Computed values

Within MS-B86bl, a Mn_Ta center in C15 TaCr2 (1 out of 8) is found to have an average DOS within approximately ±0.4 eV of the Fermi level of 0.825 states/eV per atom, a degree of spin polarisation around E_F of 5.30 %, a net spin magnetic moment per cell of 4.465 μB and a largest atomic spin magnetic moment of 3.446 μB.

Within r2SCAN+rVV10, an Al_Zn center in tetragonal Hg2Zn2Se3Te (space group P-4m2) (1 out of 8) is found to have a computed energy gap between occupied and unoccupied states of 0.000 eV.

tetragonal BaYIn2(1 1 0) (space group P4/mmm) (film thickness 11.0 Å) was studied in DFT (PBEsol), where its average DOS within approximately ±0.2 eV of the Fermi level equals 0.604 states/eV per atom.

The (001) surface of Pd2Au (space group C2/c) (4.6 Å film) was studied in DFT-LDA, where its average DOS within approximately ±0.2 eV of the Fermi level equals 1.804 states/eV per atom.

Within DFT (PBEsol), a neutral Sc_Ga center in tetragonal Sc2CuGa2 (space group P4/mbm) (calculated in a cell of 30 atoms) is found to have an average DOS within approximately ±0.4 eV of the Fermi level of 0.633 states/eV per atom.

tetragonal BaMgAsH(1 0 1) (space group P4/nmm) (film thickness 11.9 Å) was studied in DFT (PBEsol), where its surface energy σ equals 0.7 J/m2.

hexagonal IrCu3(10-10) (space group P63/mmc) (film thickness 13.4 Å) was studied in HSE06 hybrid DFT, where its average DOS within approximately ±0.2 eV of the Fermi level equals 0.518 states/eV per atom.

Within HSE06 hybrid DFT, a neutral Ag-on-Au antisite in CaYAuAg (space group F-43m) (32-atom cell, from the pure elements) (remark: doubtful: it includes the strain energy of another functional's geometry) is found to have a formation enthalpy of 1.1 eV.

Within HSE06 hybrid DFT, a Se_Cl center in rhombohedral KClF6 (space group R-3) (1 out of 4) is found to have a computed energy gap between occupied and unoccupied states of 1.955 eV, a net spin magnetic moment per cell of 1 μB and a largest atomic spin magnetic moment of 0.164 μB.

Within HSE06 hybrid DFT, C substituting for Si in Ti5Si3 (space group P63/mcm) (16.7% C) is found to have an average DOS within approximately ±0.4 eV of the Fermi level of 0.429 states/eV per atom.

tetragonal Zn3SSe2(1 0 0) (space group I-4m2) (film thickness 5.9 Å) was studied in HSE06 hybrid DFT, where its ⟨d_NN⟩ equals 2.360 Å, its slab thickness d between the centres of the outermost atoms equals 4.316 Å and its shortest interatomic distance equals 2.289 Å.

A S_Se center (site 1 of 3) in a sheet of GaSe (1 out of 18) was studied in BLYP+D3(BJ), where its valence band maximum below the vacuum level equals 5.3 eV.

Within r2SCAN meta-GGA, YTaN2 (space group P63/mmc) is found to have an average DOS within approximately ±0.2 eV of the Fermi level of 0.023 states/eV per atom.

Mg5Ga2 (space group C2/c) was studied in MGGAC, where its average DOS within approximately ±0.4 eV of the Fermi level equals 0.274 states/eV per atom.

A 2D slab of trigonal GeP (space group P-3m1) (N = 2 layers) was studied in TASK, where its electron affinity χ equals 4.2 eV.

thortveitite-type Co2As2O7(1 1 0) (film thickness 14.9 Å) was studied in HLE16, where its computed band-gap energy equals 0.0 eV.

Cl substituting for Br in vacancy-ordered double perovskite Cs2TeBr6 (space group Fm-3m) (1 in 24) was studied in r2SCAN meta-GGA, where its substitutional energy equals -0.2 eV.

A thin film exposing the (010) face of PtNi2 (thickness ≈ 11 Å, Co substituted for the outermost Ni) was studied in HISS, where its computed band-gap energy equals 0.0 eV.

tetragonal CrNi7 (space group P4/mmm) was studied in DFT (PBEsol), where its a-axis length equals 4.912 Å and its lattice constant c equals 3.449 Å.

Within MACE-MPA-0 (machine-learned potential), tetragonal V2FeNiSn2 (space group I-42d) (remark: without LO-TO splitting) is found to have a top zone-centre optical mode of 254 cm⁻¹.

hexagonal Y3NiIn3Sn2(10-10) (space group P-62m) (film thickness 6.5 Å) was studied in PBEsol+DMFT, where its computed band-gap energy equals 0.0 eV.

Within DFT-LDA, As substituting for Si (site 1 of 2) in CaLaAg4Si4 (space group P4/mmm) (1 in 16) is found to have an average DOS within approximately ±0.4 eV of the Fermi level of 0.260 states/eV per atom.

A neutral V_Zn center (site 4 of 7) in triclinic CaPdZn11 (space group P-1) (26-atom supercell, referenced to the pure elements) was studied in PET-OMAD-S (machine-learned potential), where its formation enthalpy equals 0.9 eV.

Within r2SCAN meta-GGA, MnFe2Co3 (space group P4/mmm) is found to have a formation energy from the elements of -0.2 eV atom⁻¹.